First-principles data

[HSE06] Rb2SiSb2 (Ibam), -0.5% biaxial strain in the (010) plane: theoretical E_g^dir = 1.432 eV, E(ε) − E(0) = 0.282 meV atom⁻¹, average in-plane normal stress (+ tensile, − compressive) = -0.230 GPa